At the GFN1-xTB (tight binding) level, CuAu-ordered Ga2PAs shows a volume of 23.2 Å³/atom.